Simulation summary

According to EV93, Cs2SiH6 [P-3m1, no. 164] has a mean electronic relative permittivity of 2.980, a long-wavelength refractive index (mean over directions) of 1.726 and a birefringence (extraordinary less ordinary index) of -0.100.
At the HSE12 level, a neutral Ti interstitial in KNaTiF6 [P312] (27-atom cell) shows a calculated widest gap near the Fermi level of 3.240 eV, a calculated gap between filled and empty levels of 2.953 eV, a net spin moment of the cell of 4 μB and a largest spin moment on one atom of 0.912 μB.
At the SevenNet-0 (machine-learned potential) level, Ag2Cu4O7F [P1, no. 1] (closely spaced dopants) shows an interaction energy of the pair (negative for attraction) of -0.104 eV.
At the HSE06 hybrid DFT level, the neutral Zn_{Cd} defect in CdZn3S3Se [Amm2, no. 38] (32 atoms per supercell) shows a calculated widest gap near the Fermi level of 2.283 eV and a calculated gap between filled and empty levels of 2.283 eV.